{"compound": "V4Ru4Ir5", "space_group": "I4/m", "system": "(100) surface, 14.5 Å film", "method": "PBEsol", "work function [eV]": 4.66}
{"compound": "Zr3TiSe2Te6", "space_group": "P2/m", "method": "HSE06+D3(BJ)", "remark": "doubtful: it includes the strain energy of another functional's geometry", "formation energy [eV/atom]": -1.07}
{"compound": "In3GaAs2Sb2", "space_group": "C2", "system": "Al substituting for In (site 2 of 2), 1 in 12", "method": "r2SCAN", "calculated widest gap near the Fermi level [eV]": 0.227, "calculated gap between filled and empty levels [eV]": 0.227}
{"compound": "tetragonal Ir4Mg3Zr", "space_group": "P4/mmm", "system": "neutral zirconium-site vacancy, 32-site supercell, all Δμ = 0 relative to the elemental phases", "method": "HSE06", "remark": "doubtful: it includes the strain energy of another functional's geometry", "formation energy [eV]": 7.02}
{"compound": "MgCd2CuO4", "space_group": "Cmmm", "method": "SOGGA", "volume [Å³/atom]": 11.7}
{"compound": "hexagonal PdS2V", "space_group": "P-6m2", "method": "PET-OMAD-S (machine-learned potential)", "bulk modulus [GPa]": 120}
{"compound": "trigonal Hf2N4NbV", "space_group": "P3m1", "system": "carbon substituting for nitrogen (next to 3 Nb and 3 V), 1/16 substitution", "method": "PBEsol", "density of states within about 0.4 eV of the Fermi level [states/eV per atom]": 0.379}
{"compound": "chalcopyrite-type CuN2P", "system": "vanadium substituting for copper, 1/8 substitution", "method": "r2SCAN", "lattice constant a [Å]": 4.494, "lattice constant c [Å]": 7.667, "mean distance from the doped site to its 4 nearest neighbours [Å]": 2.131, "change in volume per atom [%]": 1.152}
{"compound": "tetragonal CoP2U", "space_group": "P4/nmm", "method": "PBEsol", "density of states within about 0.2 eV of the Fermi level [states/eV per atom]": 1.632, "spin polarisation near the Fermi level [%]": 46.41, "largest spin moment on one atom [μB]": 1.152}
{"compound": "benitoite-type BaO9Si4", "system": "cobalt substituting for silicon (6-fold site), 1/8 substitution", "method": "r2SCAN", "substitution energy [eV]": 7.20}
{"compound": "trigonal N2PU2", "space_group": "P-3m1", "system": "(11-20) surface plane, 3.7 Å thick film", "method": "LDA+SOC", "remark": "doubtful: it includes the strain energy of another functional's geometry", "surface energy [J/m2]": 1.82}
{"compound": "tetragonal Au", "space_group": "I4/mmm", "method": "GAM", "density of states within about 0.4 eV of the Fermi level [states/eV per atom]": 0.267}
{"compound": "rhombohedral CdPb3S5Sn", "space_group": "R3m", "method": "MACE-MPA-0 (machine-learned potential)", "volume [Å³/atom]": 25.3}
{"compound": "monoclinic HfSTe3W", "space_group": "Cm", "method": "r²SCAN+rVV10", "density [g/cm³]": 8.325, "mean distance to the nearest neighbour [Å]": 2.613, "lattice constant a [Å]": 14.45, "lattice constant b [Å]": 3.533, "lattice constant c [Å]": 6.602, "β of the conventional cell [°]": 113.1}
{"compound": "cubic B3Ba4LiN6", "space_group": "Im-3m", "method": "PBEsol", "volume [Å³/atom]": 16.8}
{"compound": "Mg4Au3Bi", "space_group": "R-3m", "system": "Pt substituting for Au (8-fold site), 8.33% Pt", "method": "r2SCAN", "density of states within about 0.4 eV of the Fermi level [states/eV per atom]": 0.267}
{"compound": "Cd5S4Te", "space_group": "I-4m2", "system": "(100) surface, 6.3 Å film", "method": "r²SCAN+rVV10", "surface energy [J/m2]": 0.54}
{"compound": "tetragonal BGeNaO4", "space_group": "I-4", "method": "HSEsol+SOC", "calculated smallest direct gap [eV]": 6.773}
{"compound": "monoclinic Bi2O12S3", "space_group": "C2/c", "system": "bromine substituting for oxygen (site 1 of 6), 1/24 substitution", "method": "rMS-RPBEl", "net spin moment of the cell [μB]": 1, "largest spin moment on one atom [μB]": 0.336}
{"compound": "cubic CuPdScSn", "space_group": "F-43m", "system": "silicon substituting for tin, 1/8 substitution", "method": "rev-vdW-DF2", "remark": "doubtful: it includes the strain energy of another functional's geometry", "substitution energy [eV]": -0.30}
{"compound": "tetragonal AgCaInMgSe4", "space_group": "I-4", "method": "PET-MAD-S 1.6 (machine-learned potential)", "bulk modulus [GPa]": 43}
{"compound": "Ga2AlBAs4", "space_group": "Cm", "method": "PET-OMat-S (machine-learned potential)", "bulk modulus [GPa]": 73}
{"compound": "TiTaW2", "space_group": "P4mm", "system": "neutral W-on-Ti antisite, 32-atom cell, from the pure elements", "method": "HSE06", "remark": "doubtful: it includes the strain energy of another functional's geometry", "formation energy [eV]": -0.67}
{"compound": "trigonal IrMg3Pt2Y3", "space_group": "P31m", "system": "neutral antisite platinum on the magnesium sublattice, cell size N_atoms = 27", "method": "PBEsol", "density of states within about 0.4 eV of the Fermi level [states/eV per atom]": 0.612}